First-principles data

C8H7SbO2 (P2_1, No. 4) was studied in rVV10, where its energy of formation equals -0.13 eV/atom.
Within WC, Pd8Zn2Sb (C2/m, No. 12) (remark: doubtful: it includes the strain energy of another functional's geometry) is found to have an energy of formation of -0.39 eV/atom.